Simulation summary

formula	system	functional	remark	result
gas-phase protolysis Pt(acac)2 + CH3CH(CH3)OH → Pt(CH3CH(CH3)O)(acac) + Hacac	Hacac: acetylacetone (enol), acac: acetylacetonate	transition-state theory with Eckart tunneling on r2SCAN-D4//ωB97X-D3(BJ)	the same calculation in ωB97M-V missed its lab check on rates	log₁₀[k∞(100 °C)/(cm³ molec⁻¹ s⁻¹)] -30.2; log₁₀[k∞(200 °C)/(cm³ molec⁻¹ s⁻¹)] -26.5; log₁₀[k∞(300 °C)/(cm³ molec⁻¹ s⁻¹)] -24.4; log₁₀[k∞(400 °C)/(cm³ molec⁻¹ s⁻¹)] -23.0
reaction AlH3I(a) + Cu(a) → AlH2I(a) + CuH(a) on Al/Cu-terminated (001) η2-CuAl (axis setting b < c < a)	-	rev-vdW-DF2	this method puts whole depositions too far uphill	ΔE of reaction with adsorbates at infinite separation -0.29 eV
hydroxylated (101) surface of α-cristobalite SiO2, 4.9 OH nm⁻², all single silanols	reaction O-Ni(iPr-amd)* + H2S → O-Ni(SH)* + HiPr-amd (co-reactant's ligand exchange; following O-H* + Ni(iPr-amd)2 → O-Ni(iPr-amd)* + HiPr-amd; the grafted Ni is bonded to one O and one OH of the surface; iPr-amd = N,N'-diisopropylacetamidinato), slab model with a 1.63 nm² lateral cell	rev-vdW-DF2//r2SCAN+rVV10	not checked against measurements; the reference surface isn't in its lowest form; the reference surface relaxed to a lower form	adsorption energy before reaction, E(adsorbed) − E(separated) -0.72 eV; reaction energy with both reactants and products at infinite separation 0.67 eV; ΔE_rxn from the separated reactants to the adsorbed products, prior to desorption -0.76 eV; energy of desorption of the gaseous product 1.43 eV
pristine Cu(111)	Al atom (bonded to C, and to 3 Cu of the surface) of intact adsorbed AlMe, surface coverage 1.14 nm⁻²	RPBE ΔSCF on r2SCAN+rVV10 geometries	its lab check passed, but had no case like this; its calibration, in a metal, may not carry over	binding energy of the Al 2p3/2 photoemission line (zero at the Fermi level, calibrated using one measured line) 72.79 eV
Ru(0001), with a quarter layer of O in hcp hollows (2×2)	surface Ru atom (bonded to 9 Ru, and to Si of the adsorbate; 1.2 Å below the adsorbate-free surface's top heavy atom) beside intact adsorbed SiF2, coverage 0.99 per nm²	r2SCAN ΔSCF on r2SCAN+rVV10 geometries	its lab check passed, but had no case like this; a bond of the surface opens	binding energy of the Ru 3d5/2 photoemission line (zero at the Fermi level, calibrated using one measured line) 279.72 eV; Ru 3d5/2 chemical shift referenced to the substrate's own Ru 3d5/2 line -0.27 eV; Ru 3d5/2 initial-state shift vs. the substrate line -0.33 eV; final-state contribution to the Ru 3d5/2 core-level shift relative to the substrate peak 0.06 eV
single P adatom on the W(110) surface	-	transition-state theory on RPBE with r2SCAN+rVV10's prefactor	the same calculation in r2SCAN+rVV10 missed its lab check on barriers	site-to-site jump frequency per path along the easiest direction at 25 °C 0.080 s⁻¹; site-to-site jump frequency per path along the easiest direction at 100 °C 46 s⁻¹; site-to-site jump frequency per path along the easiest direction at 250 °C 63000 s⁻¹; site-to-site jump frequency per path along the easiest direction at 400 °C 3.5e+06 s⁻¹
zinc blende GaAs	(Cu_Ga–Sn_Ga) defect complex, most stable configuration of each charge state	DD-r2SCAN	-	relaxation volume of the defect with charge -1, electron chemical potential at the VBM 6.1 Å^3; relaxation volume ΔV_rel of the -1 charge state, Fermi energy at the conduction band edge -12.1 Å^3; lower bound over defect orientations of the formation energy change per unit tensile biaxial strain in the (001) plane, charge -1, Fermi level at VBM -34 meV/%; maximum dE_f/dε over defect orientations for biaxial tensile strain in the (001) plane, q = -1, EF at the VBM -31 meV/%; dE_f/dε for uniaxial stress ∥ [110] (ε > 0 in tension, q = -1, EF = E_VBM, min. over orientations) -18 meV/%; formation energy change per unit tensile strain under [110] uniaxial stress, highest value over orientations, q = -1, EF at the valence band maximum -15 meV/%
the reaction PtO(cod)* → Pt(cod)* + O* on Pt(111)	cod: 1,5-cyclooctadiene	r2SCAN+rVV10//rev-vdW-DF2	the same calculation in rev-vdW-DF2 missed its lab check	ETS − EIS, with the adsorbed reactant as initial state 0.13 eV